Task: estimate the HSE result for a Sb substitutional on Ga (Sb_{Ga}) in monoclinic Ga2O3 (charge +1, spin 1/2, on the Ga site with 6 O at a mean 2.00 Å, about Cs symmetry, nucleus: Sb with 6 O at 2.05 to 2.17 Å, part of the defect and with the most spin) (remark: this charge is never the stable one; the isotropic part lacks core polarization).
Answer: isotropic ¹²¹Sb hyperfine coupling a 16963 MHz and axial ¹²¹Sb hyperfine coupling b (A∥ = a + 2b) 8.37 MHz

Q: What does DD-PBE0 on HSE06 geometries give for a Sb substitutional on Ga (Sb_{Ga}) in zinc blende GaP (F-43m) (charge -1, spin 1/2, about C3v symmetry, nucleus: Sb with 3 P at 2.59 Å, part of the defect and with the most spin) (remark: the isotropic part lacks core polarization)?
A: The isotropic ¹²¹Sb hyperfine coupling a is 2288 MHz and the axial ¹²¹Sb hyperfine coupling b (A∥ = a + 2b) is 241 MHz.